Simulation summary

Formula, Space group, System, Theory, Remark, Result
copper dialuminide (CuAl2), I4/mcm, "isolated 1.84 nm thick (110) slab, 17 atomic planes, both surfaces truncated at the Al plane 1.35 Å above the next Al plane, ordered array of 4.9 N adatoms per nm² on the upper surface, current in the [001] direction at 300 K, site-projected within atomic spheres", r²SCAN, -, "proportion of the total ballistic conductance G_bal in the nitrogen adlayer 3.8 %; ballistic conductance projected onto layer 1 from the top (Al), normalised to the total 4.6 %; ballistic conductance projected onto layer 2 from the top (Al), normalised to the total 1.4 %; ballistic conductance projected onto layer 3 from the top (Cu), normalised to the total 11.8 %; ballistic conductance projected onto layer 4 from the top (Al), normalised to the total 2.8 %; ballistic conductance projected onto layer 5 from the top (Al), normalised to the total 5.3 %"
osmium (Os), P6_3/mmc, "isolated 4.97 nm thick (0001) slab, 23-layer slab at 300 K, current in the [11-20] direction, from site projections within atomic spheres", r²SCAN, -, layer-resolved ballistic conductance fraction (layer 7 from the top) 4.3 %; layer-resolved ballistic conductance fraction (layer 8 from the top) 4.2 %; layer-resolved ballistic conductance fraction (layer 9 from the top) 4.2 %; layer-resolved ballistic conductance fraction (layer 10 from the top) 4.2 %; layer-resolved ballistic conductance fraction (layer 11 from the top) 4.1 %; layer-resolved ballistic conductance fraction (layer 12 from the top) 4.2 %
nickel monosilicide (NiSi), Pnma, "freestanding 0.8-nm-diameter nanowire oriented along the [010] direction, longitudinal transport at 300 K, one 14-atom Ni7Si7 unit per period, from projections onto atom-centered spheres", r²SCAN, "partly reconstructed from the ideal cut; magnetic here, unlike the bulk, perhaps spuriously; functionals differ widely on its moments; its moments gain little, and may vanish with more k-points", relative contribution of under-coordinated atoms to the ballistic conductance 88.0 %
ruthenium monosilicide (RuSi), Pm-3m, "isolated 1.77 nm thick (111) slab, 21 atomic layers thick, Si-terminated top and bottom, current in the [10-1] direction at 300 K, site-projected within atomic spheres", r²SCAN, -, "ballistic conductance projected onto layer 1 from the top (Si), normalised to the total 2.1 %; ballistic conductance projected onto layer 2 from the top (Ru), normalised to the total 10.5 %; ballistic conductance projected onto layer 3 from the top (Si), normalised to the total 2.0 %; ballistic conductance projected onto layer 4 from the top (Ru), normalised to the total 8.2 %; ballistic conductance projected onto layer 5 from the top (Si), normalised to the total 1.5 %; ballistic conductance projected onto layer 6 from the top (Ru), normalised to the total 6.6 %"
MoP, P-6m2, "free-standing 1.12 nm thick (10-10) film, 8 atomic layers, unlike faces with the top one P-terminated, 300 K, current along [0001], by projection on atomic spheres", r²SCAN, -, "ballistic conductance projected onto layer 1 from the top (P), normalised to the total 6.9 %; ballistic conductance projected onto layer 2 from the top (Mo), normalised to the total 33.3 %; ballistic conductance projected onto layer 3 from the top (P), normalised to the total 1.8 %; ballistic conductance projected onto layer 4 from the top (Mo), normalised to the total 17.1 %; ballistic conductance projected onto layer 5 from the top (P), normalised to the total 1.2 %; ballistic conductance projected onto layer 6 from the top (Mo), normalised to the total 11.4 %"
cobalt disilicide (CoSi2), Fm-3m, "isolated 3.99 nm thick (111) slab, 39-atomic-layer slab, Si-terminated on both sides, unrelaxed spacing of 0.77 Å to the subsurface Co layer, T = 300 K, transport along [10-1], projected onto atomic spheres", r²SCAN, -, "ballistic conductance projected onto layer 13 from the top (Si), normalised to the total 0.7 %; ballistic conductance projected onto layer 14 from the top (Co), normalised to the total 5.5 %; ballistic conductance projected onto layer 15 from the top (Si), normalised to the total 0.8 %; ballistic conductance projected onto layer 16 from the top (Si), normalised to the total 0.8 %; ballistic conductance projected onto layer 17 from the top (Co), normalised to the total 5.7 %; ballistic conductance projected onto layer 18 from the top (Si), normalised to the total 0.7 %"
titanium disilicide (TiSi2), Fddd, "isolated 1.7 nm thick (001) slab, axes chosen so that a < b < c, slab of 8 atomic layers, ordered N overlayer adsorbed on top at a coverage of 5.1 nm⁻², at 300 K, current in the [1-10] direction, from atomic-sphere projections", r²SCAN, "magnetic here, unlike the bulk, perhaps spuriously; functionals differ widely on its moments", fraction of the ballistic conductance carried by layer 6 from the top (Ti/Si) 11.0 %; fraction of the ballistic conductance carried by layer 7 from the top (Ti/Si) 9.9 %; fraction of the ballistic conductance carried by layer 8 from the top (Ti/Si) 16.7 %
copper (Cu), Fm-3m, "freestanding 1.99-nm-diameter nanowire oriented along the [110] direction, periodic cell of 69 atoms, current parallel to the wire at 300 K, weighted by atomic-sphere projections", r²SCAN, the k-mesh may miscount a channel, relative contribution of under-coordinated atoms to the ballistic conductance 37.0 %
cobalt monosilicide (CoSi), P2_13, "isolated 1.1 nm thick (100) slab, 20 at. layers, each face Co/Si-term. and cut 0.87 Å above next Co/Si layer, ordered F(ads) on top face, 5.2 at./nm², T = 300 K, I ∥ higher-conductance in-plane <100>, atomic-sphere-projected", r²SCAN, "magnetic here, unlike the bulk, perhaps spuriously; functionals differ widely on its moments", "proportion of the total ballistic conductance G_bal in the fluorine adlayer 0.2 %; ballistic conductance projected onto layer 1 from the top (Co), normalised to the total 11.4 %; ballistic conductance projected onto layer 2 from the top (Si), normalised to the total 0.4 %; ballistic conductance projected onto layer 3 from the top (Si), normalised to the total 1.8 %; ballistic conductance projected onto layer 4 from the top (Co), normalised to the total 9.5 %; ballistic conductance projected onto layer 5 from the top (Co), normalised to the total 7.2 %"
ruthenium metal (Ru), P6_3/mmc, "isolated 0.7 nm thick (10-10) slab, 6-atomic-layer film at 300 K, current flow parallel to [1-210], two Ru-terminated surfaces with a first interlayer distance of 0.78 Å as cleaved, 8.7 ordered H adatoms per nm² on the upper one, from atomic-sphere projection weights", r²SCAN, "magnetic here, unlike the bulk, perhaps spuriously; functionals differ widely on its moments", proportion of the total ballistic conductance G_bal in the hydrogen adlayer 0.3 %; layer-resolved ballistic conductance fraction (layer 1 from the top) 20.8 %; layer-resolved ballistic conductance fraction (layer 2 from the top) 17.1 %; layer-resolved ballistic conductance fraction (layer 3 from the top) 13.7 %; layer-resolved ballistic conductance fraction (layer 4 from the top) 13.1 %; layer-resolved ballistic conductance fraction (layer 5 from the top) 15.9 %
Ir, Fm-3m, "free-standing 1.68 nm diameter [100] nanowire, 60 atoms per repeat, 300 K, current along the wire, by projection on atomic spheres", r²SCAN, the k-mesh may miscount a channel, relative contribution of under-coordinated atoms to the ballistic conductance 53.0 %
tungsten monocarbide (WC), P-6m2, "freestanding 1.33-nm-diameter nanowire oriented along the [0001] direction, longitudinal transport at 300 K, one 38-atom W19C19 unit per period, from projections onto atom-centered spheres", r²SCAN, "partly reconstructed from the ideal cut; magnetic here, unlike the bulk, perhaps spuriously; functionals differ widely on its moments; the k-mesh may miscount a channel", relative contribution of under-coordinated atoms to the ballistic conductance 69.0 %
WSi2, I4/mmm, "free-standing 0.68 nm thick (110) film, 3 atomic layers, with 5.6 O atoms/nm² adsorbed in an ordered layer on the top face, 300 K, current along [1-1-1], by projection on atomic spheres", r²SCAN, -, proportion of the total ballistic conductance G_bal in the oxygen adlayer 2.6 %; fraction of the ballistic conductance carried by layer 1 from the top (W/Si) 28.1 %; fraction of the ballistic conductance carried by layer 2 from the top (W/Si) 23.3 %; fraction of the ballistic conductance carried by layer 3 from the top (W/Si) 46.1 %
TaP, I41md, "free-standing 1.74 nm thick (112) film, 16 atomic layers, unlike faces with the top one Ta-terminated, 300 K, current along [1-10], by projection on atomic spheres", r²SCAN, "magnetic here, unlike the bulk, perhaps spuriously; functionals differ widely on its moments", "ballistic conductance projected onto layer 1 from the top (Ta), normalised to the total 27.0 %; ballistic conductance projected onto layer 2 from the top (P), normalised to the total 1.8 %; ballistic conductance projected onto layer 3 from the top (Ta), normalised to the total 10.6 %; ballistic conductance projected onto layer 4 from the top (P), normalised to the total 0.9 %; ballistic conductance projected onto layer 5 from the top (Ta), normalised to the total 7.8 %; ballistic conductance projected onto layer 6 from the top (P), normalised to the total 0.6 %"
AlIr, Pm-3m, "isolated 0.45 nm thick (100) slab, 3 atomic layers thick, Al-terminated top and bottom, current in the [010] direction at 300 K, site-projected within atomic spheres", r²SCAN, -, "ballistic conductance projected onto layer 1 from the top (Al), normalised to the total 18.7 %; ballistic conductance projected onto layer 2 from the top (Ir), normalised to the total 62.6 %"
nickel monoaluminide (NiAl), Pm-3m, "isolated 0.74 nm thick (111) slab, 9 atomic layers thick, Al-terminated top and bottom, current in the [10-1] direction at 300 K, site-projected within atomic spheres", r²SCAN, -, "ballistic conductance projected onto layer 1 from the top (Al), normalised to the total 3.6 %; ballistic conductance projected onto layer 2 from the top (Ni), normalised to the total 18.8 %; ballistic conductance projected onto layer 3 from the top (Al), normalised to the total 2.3 %; ballistic conductance projected onto layer 4 from the top (Ni), normalised to the total 24.4 %; ballistic conductance projected onto layer 5 from the top (Al), normalised to the total 1.8 %"
rhodium monosilicide (RhSi), P2_13, "isolated 1.08 nm thick (111) slab, 16 atomic planes, asymmetric terminations, upper face ending in Rh and truncated 0.81 Å above the next Si plane, 300 K, conduction in the [10-1] direction, site-projected within atomic spheres", r²SCAN, -, "ballistic conductance projected onto layer 13 from the top (Rh), normalised to the total 6.7 %; ballistic conductance projected onto layer 14 from the top (Si), normalised to the total 2.6 %; ballistic conductance projected onto layer 15 from the top (Rh), normalised to the total 16.3 %; ballistic conductance projected onto layer 16 from the top (Si), normalised to the total 1.6 %"
metallic rhodium (Rh), Fm-3m, "freestanding 0.96-nm-diameter nanowire oriented along the [110] direction, periodic cell of 14 atoms, current parallel to the wire at 300 K, weighted by atomic-sphere projections", r²SCAN, "magnetic here, unlike the bulk, perhaps spuriously; functionals differ widely on its moments", relative contribution of under-coordinated atoms to the ballistic conductance 69.0 %
aluminium (Al), Fm-3m, "freestanding 1.98-nm-diameter nanowire oriented along the [110] direction, periodic cell of 55 atoms, current parallel to the wire at 300 K, weighted by atomic-sphere projections", r²SCAN, -, relative contribution of under-coordinated atoms to the ballistic conductance 44.0 %
molybdenum (Mo), Im-3m, "isolated 3.94 nm thick (100) slab, 25-layer slab at 300 K, current in the [001] direction, from site projections within atomic spheres", r²SCAN, -, layer-resolved ballistic conductance fraction (layer 1 from the top) 10.2 %; layer-resolved ballistic conductance fraction (layer 2 from the top) 2.5 %; layer-resolved ballistic conductance fraction (layer 3 from the top) 4.4 %; layer-resolved ballistic conductance fraction (layer 4 from the top) 2.8 %; layer-resolved ballistic conductance fraction (layer 5 from the top) 3.7 %; layer-resolved ballistic conductance fraction (layer 6 from the top) 3.1 %
niobium metal (Nb), Im-3m, "isolated 0.94 nm thick (110) slab, 4-layer slab at 300 K, current in the [1-1-1] direction, from site projections within atomic spheres", r²SCAN, -, layer-resolved ballistic conductance fraction (layer 1 from the top) 29.2 %; layer-resolved ballistic conductance fraction (layer 2 from the top) 20.8 %
cobalt monoaluminide (CoAl), Pm-3m, "freestanding 0.85-nm-diameter nanowire oriented along the [110] direction, longitudinal transport at 300 K, one 20-atom Al10Co10 unit per period, from projections onto atom-centered spheres", GGA-PBEsol, -, relative contribution of under-coordinated atoms to the ballistic conductance 86.0 %
ruthenium monoaluminide (RuAl), Pm-3m, "isolated 1.05 nm thick (110) slab, slab of 5 atomic layers, ordered H adlayer (7.9 atoms/nm²) on the top surface, 300 K, transport along [001], projected onto atomic spheres", r²SCAN, "magnetic here, unlike the bulk, perhaps spuriously; functionals differ widely on its moments", proportion of the total ballistic conductance G_bal in the hydrogen adlayer 0.2 %; fraction of the ballistic conductance carried by layer 1 from the top (Al/Ru) 18.0 %; fraction of the ballistic conductance carried by layer 2 from the top (Al/Ru) 17.3 %; fraction of the ballistic conductance carried by layer 3 from the top (Al/Ru) 20.6 %; fraction of the ballistic conductance carried by layer 4 from the top (Al/Ru) 20.2 %; fraction of the ballistic conductance carried by layer 5 from the top (Al/Ru) 23.7 %
TiN, Fm-3m, "free-standing 1.91 nm thick (100) film, 9 atomic layers, 300 K, current along [011], by projection on atomic spheres", r²SCAN, -, fraction of the ballistic conductance carried by layer 1 from the top (Ti/N) 10.3 %; fraction of the ballistic conductance carried by layer 2 from the top (Ti/N) 12.5 %; fraction of the ballistic conductance carried by layer 3 from the top (Ti/N) 10.7 %; fraction of the ballistic conductance carried by layer 4 from the top (Ti/N) 10.7 %; fraction of the ballistic conductance carried by layer 5 from the top (Ti/N) 11.6 %